DFT (PBEsol) run on TiPd2Zn3 (space group P4mm), Ag substituting for Zn (next to 5 Pd, 1 Ti and 8 Zn), 1 in 12 finished: average DOS within approximately ±0.4 eV of the Fermi level = 0.559 states/eV per atom, spin polarization around the Fermi energy = 4.07 %, total spin magnetic moment of the cell = 2.073 μ_B, largest on-site spin moment = 0.431 μ_B
DFT (PBEsol) run on AgSn2Sb (space group R-3m, rhombohedral), Pb substituting for Sn, 1/14 substitution finished: average DOS within approximately ±0.4 eV of the Fermi level = 0.450 states/eV per atom